Formula & Symmetry & Theory & Electron DOS mass [m_e] & Lightest principal electron mass [m_e] & Effective electron mass mn* in the direction of largest mass [m_e] & Vertical energy gap from the conduction band edge to the next band up [eV] & m*_DOS,h [m_e] & Smallest principal effective mass of holes [m_e] \\
\hline
TlAlO2 & Pnma & r2SCAN & 1.97 & 0.39 & 0.89 & 0.00 & 4.50 & 1.32 \\